Computed values

* rhombohedral In<sub>2</sub>Hf<sub>4</sub>N<sub>3</sub> (R-3m): a learned potential, which relaxed it where DFT didn't V (MLIP-relaxed) 15.29 Å³/atom, formation energy of the structure optimised solely with a machine-learnt potential -1.326 eV/atom, ΔE<sub>hull</sub> from MLFF-only structural relaxation 36 meV/atom
* Na2Ru3Rh3P5 (I-4m2): a learned potential, which relaxed it where DFT didn't V (MLIP-relaxed) 14.81 Å³/atom, formation energy of the structure optimised solely with a machine-learnt potential -0.628 eV/atom, ΔE<sub>hull</sub> from MLFF-only structural relaxation 35 meV/atom